{"formula": "Pd3Mg", "sg": "I4/mmm", "xc": "LDA", "remark": "doubtful: it includes the strain energy of another functional's geometry", "formation energy [eV per atom]": -0.4}
{"formula": "PbHg3Te4", "sg": "Amm2", "case": "Imm2 order", "xc": "PET-MAD-S 1.6 (machine-learned potential)", "volume [Å³ per atom]": 38}
{"formula": "GeSi5", "sg": "P2/c", "case": "+3% biaxial strain in the (001) plane, other dimensions held", "xc": "TPSSh", "calculated band gap [eV]": 0.9}
{"formula": "TiTe3", "sg": "P4/mmm", "case": "+1% biaxial strain in the (110) plane", "xc": "vdW-DF2", "magnetic moment [μB per atom]": 0.5}
{"formula": "AgF₂Li", "sg": "Pmma", "xc": "PBEsol", "remark": "doubtful: the gap is so narrow that the bands may be inverted", "electron effective mass [electron masses]": 0.46}
{"formula": "Zr2Ti4GeAs2", "sg": "Amm2", "case": "+3% biaxial strain in the (001) plane", "xc": "HSE06", "calculated band gap [eV]": 0.0}
{"formula": "CoPd5", "sg": "R32", "case": "at 6 GPa", "xc": "MEAM (force field)", "volume [Å³ per atom]": 14}
{"formula": "thallium pentasulfide", "sg": "C2/m", "xc": "TPSSh", "calculated band gap [eV]": 0.8, "measured": "Tl2S5 (phase not stated): band gap 1.5 eV"}
{"formula": "tungsten digermanide", "sg": "I4/mmm", "xc": "LDA", "remark": "doubtful: it includes the strain energy of another functional's geometry", "energy relative to the P6222 structure [meV/atom]": -86.32}
{"formula": "Mg2SiO4", "sg": "P-3m1", "case": "-2.25% uniaxial strain along [1-100], other dimensions held", "xc": "HSE06", "calculated band gap [eV]": 6.8, "measured": "unstrained Mg2SiO4 (forsterite, Pnma): band gap 8.4 eV (single crystal)"}
{"formula": "HfO₃", "sg": "Cmcm", "case": "-1% biaxial strain in the (010) plane", "xc": "rev-vdW-DF2", "electron effective mass [electron masses]": 0.97}
{"formula": "Ti5Al11", "sg": "P4mm", "case": "+3.6% uniaxial strain along [110]", "xc": "PBEsol", "density of states within about 0.4 eV of the Fermi level [states/eV per atom]": 0.493, "energy relative to the unstrained cell [meV/atom]": 11.84, "uniaxial stress, positive in tension [GPa]": 6.653}
{"formula": "silver indium selenide", "sg": "R3̄m", "case": "-1% uniaxial strain along [11-20]", "xc": "r²SCAN", "mean Fermi velocity [10⁵ m/s]": 3.513, "energy relative to the unstrained cell [meV/atom]": 0.576, "uniaxial stress, positive in tension [GPa]": -0.811}
{"formula": "Br₆Cs₂FeNa", "sg": "Fm3̄m", "xc": "PBEsol", "remark": "not the ground state; doubtful", "hole mass (harmonic mean over directions) [m_e]": 1.341, "elastic constant C11 [GPa]": 36.35, "elastic constant C12 [GPa]": 11.04}
{"formula": "delta-tantalum nitride", "xc": "HSE06", "elastic constant C44 [GPa]": 65.14, "Poisson's ratio (Hill average)": 0.340, "longitudinal speed of sound in a polycrystal [km/s]": 5.937, "transverse speed of sound in a polycrystal [km/s]": 2.924, "elastic Debye temperature [K]": 446.3}
{"formula": "titanium orthosilicate", "sg": "I4₁/a", "xc": "r²SCAN", "volume [Å³ per atom]": 9}